Simulation summary

free-standing (111) slab of monoclinic (P21/c) HfO₂ with 3 cation layers, F substituted for O at 2 F per O, 4 O replaced per 49 Å² on each face
functional: r2SCAN+rVV10
remark: the same calculation in HSE06 missed its lab check; the k-mesh can miss a band edge
mean bulk-based ionization potential (IP) of the top and bottom surfaces: 9.75 eV

free-standing (010) slab of monoclinic (P21/c) ZrO₂ with 6 cation layers, adsorbate density 2 H₂O/27 Å² on each face
functional: HSE06 on r2SCAN+rVV10 geometries
remark: this method missed its lab check; sensitive to the arrangement of H; the k-mesh can miss a band edge
IP (bulk VBM, higher-vacuum-level side): 6.79 eV
ionisation energy from the bulk band edge (face with the lower vacuum level): 6.24 eV

Pca2_1 Hf₀.₅Zr₀.₅O₂ (100) slab in vacuum (6 cation layers), polar axis: c, ordering: alternate Hf and Zr planes, adsorbate loading per face: 2 HF per 26 Å²
functional: HSE06 on r2SCAN+rVV10 geometries
remark: this method missed its lab check; sensitive to the arrangement of H; the k-mesh can miss a band edge
bulk-referenced ionization potential of the positively polarized surface: 8.30 eV
ionization energy (IE) from the bulk VBM at the face with negative polarization charge: 8.50 eV